Simulation summary

HSE run on 1T-hafnium(IV) sulfide in P-3m1, Be_Hf finished: distance from the Be atom to its nearest neighbour, S (charge 0) = 2.09 Å, displacement of the Be atom from the lattice site (charge 0) = 0.95 Å, distance from the Be atom to its nearest neighbour, S (charge -2) = 2.05 Å, displacement of the Be atom from the lattice site (charge -2) = 1.12 Å